Simulation summary

Formula, Space group, System, Theory, Remark, Result
quartz (SiO2), P3_221, "pair made of a Li interstitial defect and a Hf dopant on a Si site, charge 0, spin 1/2, about C2 symmetry, nucleus: Hf with 4 O at 1.94 to 2.05 Å, part of the defect and with the most spin", r2SCAN on HSE06 geometries, this charge is never the stable one, N↑ − N↓ in the atom's Voronoi cell 0.587 electrons
ZrSiO4, I4_1/amd, "pair made of a H interstitial defect and a F dopant on an O site, charge -1, spin 1/2, about C1 symmetry, nucleus: Si with 1 H at 1.46 Å, 3 O at 1.65 to 1.68 Å and 1 F at 1.96 Å, 3.63 Å from the atom with the most spin", PBEsol on HSE06 geometries, -, N↑ − N↓ in the atom's Voronoi cell 0.012 electrons
rutile TiO2, P42/mnm, "Mn on Ti's site, charge -2, spin 5/2, about D2h symmetry, nucleus: Mn with 6 O at 2.07 to 2.11 Å, part of the defect and with the most spin", HSE06, -, N↑ − N↓ in the atom's Voronoi cell 4.510 electrons; s contribution to the site's PAW-sphere spin magnetisation 0.019 electrons; atomic p spin population ρ_p (PAW sphere) 0.022 electrons; d-orbital spin population in the atom's PAW sphere 4.433 electrons
monoclinic Ga2O3, -, "pair made of a Si dopant on a Ga site and a Be dopant on a Ga site, charge +1, spin 1/2, on the Ga site with 4 O at a mean 1.84 Å and the Ga site with 4 O at a mean 1.84 Å, about Cs symmetry, nucleus: Si with 4 O at 1.64 to 1.65 Å, part of the defect, 3.22 Å from the atom with the most spin", r2SCAN on HSE06 geometries, -, N↑ − N↓ in the atom's Voronoi cell -0.001 electrons
HfZrO4, Pc, "Mg on Hf's site next to W on Hf's site, polar orthorhombic phase, Hf and Zr in alternate (001) planes, charge -2, spin 1, about C1 symmetry, nucleus: Mg with 6 O at 2.07 to 2.30 Å, part of the defect, 3.57 Å from the atom with the most spin", PBEsol on HSE06 geometries, -, N↑ − N↓ in the atom's Voronoi cell 0.003 electrons
zinc-blende GaAs, F-43m, "pair made of a Ga vacancy and a Se dopant on an As site, charge -1, spin 1/2, about Cs symmetry, nucleus: Ga with 4 As at 2.46 to 2.50 Å, 2.47 Å from the atom with the most spin, mean of 2 alike", r2SCAN on HSE06 geometries, probably depends on the cell's size, N↑ − N↓ in the atom's Voronoi cell 0.030 electrons
monoclinic ZrO2, P2_1/c, "pair made of a Sc dopant on a Zr site and a Nb dopant on a Zr site, charge -1, spin 1/2, about C1 symmetry, nucleus: Sc with 7 O at 2.07 to 2.32 Å, part of the defect, 3.87 Å from the atom with the most spin", r2SCAN on HSE06 geometries, -, N↑ − N↓ in the atom's Voronoi cell 0.006 electrons
monoclinic HfO2, P21/c, "F on O's site next to Ti on Hf's site, charge 0, spin 1/2, on the O site with 3 Hf at a mean 2.08 Å, about C1 symmetry, nucleus: Hf with 7 O at 2.06 to 2.26 Å, 3.33 Å from the atom with the most spin", DD-PBE0 on HSE06 geometries, -, N↑ − N↓ in the atom's Voronoi cell 0.001 electrons